formula	space group	case	method	distance from the Al atom to its nearest neighbour, Se (charge +3) [Å]	distance from the Al atom to its nearest neighbour, Se (charge -1) [Å]
cubic ordered Mg0.25Zn0.75Se	#215	interstitial Al atom, an ordered alloy	DD-RSH-CAM	2.38	2.41